Q: What does SOGGA11 give for a P_{i}^× center in Na3Ba3PBi2 in P31m (27-site supercell) (remark: doubtful)?
A: The net spin moment of the cell is 0.003 μB and the largest spin moment on one atom is 0.000 μB.

Q: What does hybrid DFT (HSE06) give for Co substituting for Cr in Cr2InS4 in I41/amd (1 in 8)?
A: The net spin moment of the cell is 23.56 μB and the largest spin moment on one atom is 3.179 μB.

Task: estimate the GAM result for a P_{O} center (1-fold site) in TiBi2O5 in Cmc21 (sublattice concentration 1/20).
Answer: net spin moment of the cell 0.999 μB and largest spin moment on one atom 0.374 μB

Q: What does SCAN+rVV10 give for a Si_{As} center in Fe3As in Pm-3n (sublattice concentration 1/8) (remark: doubtful)?
A: The net spin moment of the cell is 60.28 μB.

Q: What does DFT-PBEsol give for a Ce_{Ba}^× center in CeBaN2 in P63/mmc (32-site supercell) (remark: doubtful: the moment doesn't fit the electron count, so bands are partly filled on this k-mesh)?
A: The net spin moment of the cell is 0.672 μB and the largest spin moment on one atom is 0.233 μB.

Q: What does DFT-PBEsol give for Lu substituting for Sn in SnS2 in I41/amd (1 in 8) (remark: doubtful)?
A: The net spin moment of the cell is 0.270 μB and the largest spin moment on one atom is 0.023 μB.

Task: estimate the DFT (LDA) result for a Ni_{Ge}^× center in In2NiGeO6 in R3 (40-site supercell).
Answer: net spin moment of the cell 8 μB and largest spin moment on one atom 1.526 μB

Q: What does DFT (r2SCAN) give for a Cu_{Cd} center (site 2 of 2) in Cd3BeO4 in Pmn21 (sublattice concentration 1/12)?
A: The net spin moment of the cell is 1 μB and the largest spin moment on one atom is 0.661 μB.

Task: estimate the r²SCAN+rVV10 result for a Ni_{Mn} center in tetragonal MnN (sublattice concentration 1/16) (remark: doubtful).
Answer: net spin moment of the cell 2.088 μB

Q: What does HSE12 give for an In_{Mo} center (site 3 of 3) in CrMo7N8 in P3m1 (sublattice concentration 1/14)?
A: The net spin moment of the cell is 3.477 μB and the largest spin moment on one atom is 2.524 μB.

Q: What does DFT-PBEsol give for Bi substituting for V in SrVO3 in P21/m (1 in 6)?
A: The net spin moment of the cell is 4 μB and the largest spin moment on one atom is 0.696 μB.

Q: What does r²SCANh give for a Pd_{Cu} center in CuCNS in P63mc (sublattice concentration 1/8) (remark: doubtful)?
A: The net spin moment of the cell is 0.000 μB and the largest spin moment on one atom is 0.000 μB.